Simulation summary

CoNiGe in Pmc21, (100) surface, 9.4 Å film by HISS → computed bandgap energy 0.00 eV
ZrPS in C2/m by r2SCAN → near-Fermi-level density of states (DOS, window half-width ≈ 0.4 eV) 0.164 states/eV per atom
Gd2Ti2O7 pyrochlore, substitutional tantalum on the titanium site, 1/8 substitution by MACE-MPA-0 (machine-learned potential) → substitution energy E_sub 0.27 eV
(1 0 0) Y2Cu2O5 surface in C2/m, 22.9 Å slab by LDA (remark: doubtful: it includes the strain energy of another functional's geometry) → specific surface energy 0.95 J m⁻²
(0 1 0) Cs2Se surface in Fdd2, 4.8 Å slab by PBEsol+D3(BJ) (remark: doubtful: it includes the strain energy of another functional's geometry) → specific surface energy 0.22 J m⁻²
Pb5Se3Te2 in Immm, (010) surface, 12.5 Å film by SCAN+rVV10 → electron affinity 3.60 eV
As9Se2S4 in P-1 by LDA → near-Fermi-level density of states (DOS, window half-width ≈ 0.4 eV) 0.409 states/eV per atom
Sr2Rh3Sb4 in Fmmm by HSEsol → computed bandgap energy 0.00 eV
Hf4NbN5 in I4/m, neutral hafnium vacancy, 30-atom simulation cell by HSE12 → near-Fermi-level density of states (DOS, window half-width ≈ 0.4 eV) 0.196 states/eV per atom
BaPdAgZn, thin (11-20)-oriented layer, thickness of about 9 Å, with substitution of the outermost Ag by Cu by mBEEF → computed bandgap energy 0.00 eV
Pb5S4Te in Immm, (100) surface, 8.5 Å film by HSE06 → electron affinity 3.26 eV
SiN in Pnnm by r2SCAN0 → median optical transition energy E_med 10.33 eV